r²SCAN predicts that a Pb dopant on a Sb site (Pb_Sb) in Sr2PtNSb in P4/mmm (1 in 6) has an electronic DOS in a window of about ±0.4 eV centered on the Fermi energy of 0.296 states/eV per atom.
SOGGA predicts that a Hf dopant on a Ti site (Hf_Ti) (next to 3 C) in Ti5Al2C2N in R-3m (1 in 20) has an electronic DOS in a window of about ±0.4 eV centered on the Fermi energy of 0.389 states/eV per atom.
vdW-DF2 predicts that a Mg dopant on an Ag site (Mg_Ag) in La5Ag2Sb in I4/mcm (1 in 8) has an electronic DOS in a window of about ±0.4 eV centered on the Fermi energy of 1.403 states/eV per atom.
GGA-PBEsol predicts that a Pb dopant on a Ge site (Pb_Ge) (site 1 of 2) in Y8Ge5Te in I-4 (1 in 10) has an electronic DOS in a window of about ±0.4 eV centered on the Fermi energy of 0.673 states/eV per atom.
r²SCAN gives SrCuBi in P-6m2 an electronic DOS in a window of about ±0.4 eV centered on the Fermi energy of 0.227 states/eV per atom.
r²SCAN+D4 predicts that Cd substituting for In in InB3P2As2 in Amm2 (25% Cd) has an electronic DOS in a window of about ±0.4 eV centered on the Fermi energy of 0.083 states/eV per atom.
r²SCAN+SOC predicts that Ba8RhAu4 in R-3m has an electronic DOS in a window of about ±0.4 eV centered on the Fermi energy of 0.719 states/eV per atom.
BEEF-vdW gives Au12AgZn3 in P4/mmm an electronic DOS in a window of about ±0.4 eV centered on the Fermi energy of 0.286 states/eV per atom.
SCAN+rVV10 predicts that La4SbAs2Te in P2/m has an electronic DOS in a window of about ±0.4 eV centered on the Fermi energy of 0.303 states/eV per atom.
r²SCAN predicts that B substituting for C in Cs2MnFeC6N6 in I4/mmm (1 in 12) has an electronic DOS in a window of about ±0.4 eV centered on the Fermi energy of 0.129 states/eV per atom, a spin polarization near the Fermi level of -97.58 %, a cell spin magnetic moment of 3 μ_B and a maximum local spin moment of 1.702 μ_B.
r²SCAN gives a Bi dopant on a Sn site (Bi_Sn) in PtCuZn3Sn2 in P6_3/mmc (1 in 12) an electronic DOS in a window of about ±0.4 eV centered on the Fermi energy of 0.257 states/eV per atom.
HSE predicts that a neutral Ca-on-Y antisite (Ca_Y) in CaYAgCu in F-43m (32-atom cell) has an electronic DOS in a window of about ±0.4 eV centered on the Fermi energy of 0.598 states/eV per atom.
HISS gives an Ir dopant on a Co site (Ir_Co) in NbRuCo4 in F-43m (1 in 16) (remark: doubtful: the cells may be in different spin or electronic states, so their differences needn't come from the stated change) an electronic DOS in a window of about ±0.4 eV centered on the Fermi energy of 0.346 states/eV per atom, a spin polarization near the Fermi level of -9.92 %, a cell spin magnetic moment of 33.07 μ_B and a maximum local spin moment of 2.186 μ_B.
HSE predicts that neutral B at an interstitial site (B_i) in Cu2In in Fd-3m (24-atom cell) has an electronic DOS in a window of about ±0.4 eV centered on the Fermi energy of 0.170 states/eV per atom.
WC gives BaRh2Si2 in P2_1/c an electronic DOS in a window of about ±0.4 eV centered on the Fermi energy of 0.342 states/eV per atom.
r²SCAN gives niobium monoxide in Pm-3m an electronic DOS in a window of about ±0.4 eV centered on the Fermi energy of 0.368 states/eV per atom.